{"formula": "hydroxylated monoclinic ZrO2(-111) surface (4.5 bridging OH/nm²)", "case": "surface O atom (bonded to 2 H and Zr; donating an H bond to F; 0.9 Å above the adsorbate-free surface's top heavy atom) beside reacted HF (split into F (on Zr) and H (on O)), areal coverage of 0.75 per square nanometer", "xc": "HSE06 ΔSCF on r²SCAN+rVV10 geometries", "remark": "its lab check passed, but had no case like this; other products may be lower", "O 1s core ionization energy (relative to the vacuum level of the surface with no adsorbate, calibrated using one experimental peak) [eV]": 538.37, "O 1s BE shift from the substrate signal [eV]": 3.74}
{"formula": "bare, unpassivated NiSi(010) (space group No. 62, Pnma setting, b shortest)", "case": "O atom (bonded to H and C, and to Si of the surface; donating an H bond to O) of intact adsorbed hexafluoroacetylacetone (enol), areal coverage of 0.89 per square nanometer", "xc": "r²SCAN ΔSCF on r²SCAN+rVV10 geometries", "remark": "its lab check passed, but had no case like this; the thin slab distorts; the surface is metastable, as it has a lower form", "O 1s core-level binding energy relative to EF (calibrated against one experimental peak) [eV]": 533.73}
{"formula": "bare Si(100), with buckled dimers (p(2×2))", "case": "O atom (in OH; bonded to H, and to Si of the surface) of reacted acetylacetone (enol) (split into C5H7O (on Si) and OH (on Si)), coverage 0.85 per nm²", "xc": "PBEsol ΔSCF on r²SCAN+rVV10 geometries", "remark": "other products may be lower", "O 1s core ionization energy (relative to the vacuum level of the surface with no adsorbate, calibrated using one experimental peak) [eV]": 537.00}
{"formula": "adsorbate-free Ir(111)", "case": "O atom (in CO; bonded to C; one of 2 alike) of reacted CoCp(CO)2 (split into C5H5Co (on Ir) and 2 × CO (on Ir)), areal coverage of 0.98 per square nanometer", "xc": "r²SCAN ΔSCF on r²SCAN+rVV10 geometries", "remark": "its lab check passed, but had no case like this; other products may be lower", "O 1s core-level binding energy relative to EF (calibrated against one experimental peak) [eV]": 532.22}
{"formula": "hydroxylated w-ZnO(0001) with a bridging OH coverage of 5.6 nm⁻²", "case": "surface O atom (bonded to H and 2 Zn; donating an H bond to O; 0.1 Å above the adsorbate-free surface's top heavy atom) beside the adsorbed product of the step O-H* + Hf(NMe2)4 → O-Hf(NMe2)3* + HNMe2, areal coverage of 0.92 per square nanometer", "xc": "r²SCAN ΔSCF on r²SCAN+rVV10 geometries", "remark": "its lab check passed, but had no case like this; the slab has an unscreened polarization field; the slab's own field lowers the top's lines by roughly 0.2 eV against the substrate's; the product may have lower forms", "O 1s core ionization energy (relative to the vacuum level of the surface with no adsorbate, calibrated using one experimental peak) [eV]": 533.70, "O 1s BE shift from the substrate signal [eV]": 0.43, "initial-state part of BE(O 1s) − BE(substrate O 1s) [eV]": -0.37}
{"formula": "HfO2(-111) (monoclinic, hydroxylated, 2.3 terminal OH nm⁻² + 2.3 bridging OH nm⁻²)", "case": "surface O atom (bonded to 3 Hf, and to Hf of the adsorbate; 1.3 Å below the adsorbate-free surface's top heavy atom) beside reacted HfCl4 (split into Cl3Hf (on Hf and O) and Cl (on Hf)), areal coverage of 0.76 per square nanometer", "xc": "HSE06 ΔSCF on r²SCAN+rVV10 geometries", "remark": "its lab check passed, but had no case like this; other products may be lower", "O 1s core ionization energy (relative to the vacuum level of the surface with no adsorbate, calibrated using one experimental peak) [eV]": 535.71, "O 1s BE shift from the substrate signal [eV]": 0.52}
{"formula": "adsorbate-free Ru(0001)", "case": "O atom (bonded to H and C, and to Ru of the surface; donating an H bond to O) of intact adsorbed hexafluoroacetylacetone (enol), areal coverage of 0.99 per square nanometer", "xc": "r²SCAN ΔSCF on r²SCAN+rVV10 geometries", "remark": "its lab check passed, but had no case like this", "O 1s core-level binding energy relative to EF (calibrated against one experimental peak) [eV]": 532.35}
{"formula": "low-cristobalite SiO2 (101) facet terminated by single silanols at 4.9/nm²", "case": "surface O atom (bonded to H and Si, and to W of the adsorbate; donating an H bond to O; 0.1 Å below the adsorbate-free surface's top heavy atom) beside the adsorbed product of the step O-WCl4* + H2O → O-WCl3(OH)* + HCl (earlier: WCl5 binds at O-H and loses Cl as HCl), areal coverage of 0.61 per square nanometer", "xc": "HSE06 ΔSCF on r²SCAN+rVV10 geometries", "remark": "its lab check passed, but had no case like this; the product may have lower forms", "O 1s core ionization energy (relative to the vacuum level of the surface with no adsorbate, calibrated using one experimental peak) [eV]": 539.28, "O 1s BE shift from the substrate signal [eV]": 1.33}
{"formula": "amorphous Al2O3 with 7.2 OH per nm²", "case": "surface O atom (bonded to H and 2 Al; donating an H bond to O; 2.5 Å below the adsorbate-free surface's top heavy atom) beside intact adsorbed AlHMe2, coverage 0.90 per nm²", "xc": "HSE06 ΔSCF on r²SCAN+rVV10 geometries", "remark": "its lab check passed, but had no case like this; one small patch, and a learned potential made the glass; the surface is metastable, as it has a lower form; a bond of the surface opens", "O 1s core ionization energy (relative to the vacuum level of the surface with no adsorbate, calibrated using one experimental peak) [eV]": 537.97, "O 1s BE shift from the substrate signal [eV]": 1.98}
{"formula": "adsorbate-free Mo(110)", "case": "O atom (bonded to C and Si, and to Mo of the surface) of intact adsorbed SiMe3(OEt), areal coverage of 0.89 per square nanometer", "xc": "r²SCAN ΔSCF on r²SCAN+rVV10 geometries", "remark": "its lab check passed, but had no case like this", "O 1s core-level binding energy relative to EF (calibrated against one experimental peak) [eV]": 532.89}
{"formula": "hydroxylated anatase TiO2(001), with 4.7 terminal OH per nm²", "case": "surface O atom (bonded to Ti, and to Hf of the adsorbate; 0.2 Å below the adsorbate-free surface's top heavy atom) beside the adsorbed product of the step O-H* + HfCl4 → O-HfCl3* + HCl, coverage 0.78 per nm²", "xc": "HSE06 ΔSCF on r²SCAN+rVV10 geometries", "remark": "its lab check passed, but had no case like this; the real surface's full reconstruction is left out; the product may have lower forms", "O 1s core ionization energy (relative to the vacuum level of the surface with no adsorbate, calibrated using one experimental peak) [eV]": 535.69, "O 1s BE shift from the substrate signal [eV]": -0.06}
{"formula": "bare a-InGaZnO4", "case": "surface O atom (bonded to Ga, and to C of the adsorbate; 0.3 Å above the adsorbate-free surface's top heavy atom) beside intact adsorbed C2H4, areal coverage of 0.86 per square nanometer", "xc": "r²SCAN ΔSCF on r²SCAN+rVV10 geometries", "remark": "its lab check passed, but had no case like this; one small patch, and a learned potential made the glass; a bond of the surface opens", "O 1s core ionization energy (relative to the vacuum level of the surface with no adsorbate, calibrated using one experimental peak) [eV]": 536.51, "O 1s BE shift from the substrate signal [eV]": 0.47, "initial-state part of BE(O 1s) − BE(substrate O 1s) [eV]": -0.58, "screening component of the substrate-referenced oxygen 1s binding-energy shift [eV]": 1.05}